Task: estimate the HSE06 hybrid DFT result for ZnMn2O4 (I41/amd).
Answer: magnetic moment 0.00 μB per atom

Task: estimate the r2SCAN meta-GGA result for ordered Mg0.75Cd0.25Se (P-43m, no. 215).
Answer: magnetic moment 0.00 μB per atom

Q: What does r2SCAN+rVV10 give for TaVO5 (P212121)?
A: The magnetic moment is 0.00 μB per atom.

Q: What does r2SCAN meta-GGA give for Hg4In3 (P-1, no. 2)?
A: The magnetic moment is 0.00 μB per atom.

Task: estimate the r2SCAN meta-GGA result for SrSi7P10 (P1, no. 1).
Answer: magnetic moment 0.00 μB per atom

Q: What does r2SCAN meta-GGA give for TaPt (P4/mmm, no. 123)?
A: The magnetic moment is 0.00 μB per atom.

Task: estimate the r2SCAN meta-GGA result for GaAl2P3 (P3m1, no. 156).
Answer: magnetic moment 0.00 μB per atom

Task: estimate the r2SCAN meta-GGA result for W3CrB4 (Amm2, no. 38).
Answer: magnetic moment 0.23 μB per atom

Q: What does HSE06 hybrid DFT give for SrLaInO4 (Pca21)?
A: The magnetic moment is 0.00 μB per atom.

Q: What does r2SCAN meta-GGA give for Ni7PdSn8 (P-1, no. 2)?
A: The magnetic moment is 0.00 μB per atom.

Task: estimate the r2SCAN meta-GGA result for ordered Hf0.5Zr0.5B2 (Pmmm, no. 47).
Answer: magnetic moment 0.00 μB per atom

Q: What does r2SCAN+rVV10 give for In3Se4 (R-3m, no. 166)?
A: The magnetic moment is 0.00 μB per atom.

Q: What does r2SCAN meta-GGA give for La3Cu2Ge4 (C2/m, no. 12)?
A: The magnetic moment is 0.00 μB per atom.

Task: estimate the HSE06 hybrid DFT result for Mg2NbN3 (C2/c).
Answer: magnetic moment 0.00 μB per atom

Q: What does r2SCAN meta-GGA give for CaAs (P-62m)?
A: The magnetic moment is 0.00 μB per atom.

Q: What does r2SCAN meta-GGA give for ScAg4 (I4/m)?
A: The magnetic moment is 0.00 μB per atom.

Task: estimate the r2SCAN+rVV10 result for In3AsSe2 (I4/mmm).
Answer: magnetic moment 0.00 μB per atom

Task: estimate the r2SCAN+rVV10 result for Pb2B2O5 (P1).
Answer: magnetic moment 0.00 μB per atom

Task: estimate the HSE06 hybrid DFT result for Ti2ON2 (P1, no. 1).
Answer: magnetic moment 0.00 μB per atom

Q: What does r2SCAN meta-GGA give for SrNi2Ge2 (I4/mmm, no. 139)?
A: The magnetic moment is 0.00 μB per atom.

Task: estimate the r2SCAN+rVV10 result for cristobalite-type PON (I2_12_12_1, no. 24).
Answer: magnetic moment 0.00 μB per atom

Q: What does r2SCAN meta-GGA give for Hf4NbN4 (I4/m, no. 87)?
A: The magnetic moment is 0.00 μB per atom.

Q: What does r2SCAN meta-GGA give for LiLuO2 (I41/amd)?
A: The magnetic moment is 0.00 μB per atom.

Q: What does r2SCAN+rVV10 give for Ti4GaC2 (P6_3/mmc, no. 194)?
A: The magnetic moment is 0.00 μB per atom.

Q: What does r2SCAN meta-GGA give for Ag2CdGeO4 (Pmn2_1, no. 31)?
A: The magnetic moment is 0.00 μB per atom.

Task: estimate the r2SCAN+rVV10 result for AgZn2InSe4 (Pmn2_1, no. 31).
Answer: magnetic moment 0.00 μB per atom

Q: What does r2SCAN meta-GGA give for Hf4Al2CN (P-3m1, no. 164)?
A: The magnetic moment is 0.00 μB per atom.

Q: What does r2SCAN meta-GGA give for YPt8As2 (C2/m, no. 12)?
A: The magnetic moment is 0.00 μB per atom.

Task: estimate the r2SCAN meta-GGA result for olivine Co2SiO4 (remark: the magnetic order is undecided).
Answer: magnetic moment 0.00 μB per atom

Task: estimate the r2SCAN meta-GGA result for MnFe2Co3 (P-3m1, no. 164).
Answer: magnetic moment 2.33 μB per atom

Task: estimate the r2SCAN+rVV10 result for Li4CdIn3 (Im-3m, no. 229).
Answer: magnetic moment 0.00 μB per atom

Task: estimate the r2SCAN meta-GGA result for SrAlGeH (P3m1).
Answer: magnetic moment 0.00 μB per atom